DFT results

[r2SCAN] TaPdAu in Imm2: G = 84.1 GPa, modulus of elasticity = 224 GPa, Poisson's ratio = 0.33, D_calc = 16.5 g/cc, hydrostatic bulk modulus = 218 GPa, elastic anisotropy index Aᵁ = 1.2
[r2SCAN] Sn2Ta2O7 in Fd-3m: G = 92.4 GPa, modulus of elasticity = 234 GPa, Poisson's ratio = 0.27, D_calc = 7.87 g/cc, hydrostatic bulk modulus = 166 GPa, elastic anisotropy index Aᵁ = 0.12 [measured: density = 8.33 g/cm³ (sukulaite, synthetic)]
[r2SCAN] HfMn2Ga5 in I4/mmm: G = 68.9 GPa, modulus of elasticity = 168 GPa, Poisson's ratio = 0.22, D_calc = 8.66 g/cc, hydrostatic bulk modulus = 99.2 GPa, elastic anisotropy index Aᵁ = 0.04
[r2SCAN] Ti4C2AsTe in P-6m2: G = 104 GPa, modulus of elasticity = 257 GPa, Poisson's ratio = 0.24, D_calc = 6.12 g/cc, hydrostatic bulk modulus = 164 GPa, elastic anisotropy index Aᵁ = 0.21
[r2SCAN] Cu2TeSe3 in Cc: G = 18.3 GPa, modulus of elasticity = 48.2 GPa, Poisson's ratio = 0.32, D_calc = 5.83 g/cc, hydrostatic bulk modulus = 42.5 GPa, elastic anisotropy index Aᵁ = 2.1
[r2SCAN] La2MgN2 in I4/mmm: G = 56.1 GPa, modulus of elasticity = 140 GPa, Poisson's ratio = 0.25, D_calc = 5.62 g/cc, hydrostatic bulk modulus = 90.8 GPa, elastic anisotropy index Aᵁ = 0.24
[r2SCAN] Mn2Fe2Ni2GaAl in P-4m2: G = 80.9 GPa, modulus of elasticity = 206 GPa, Poisson's ratio = 0.27, D_calc = 7.53 g/cc, hydrostatic bulk modulus = 153 GPa, elastic anisotropy index Aᵁ = 1.6
[r²SCAN+rVV10] K6HgS4 in P63mc: G = 10.6 GPa, modulus of elasticity = 27.8 GPa, Poisson's ratio = 0.31, D_calc = 2.87 g/cc, hydrostatic bulk modulus = 24.2 GPa, elastic anisotropy index Aᵁ = 0.18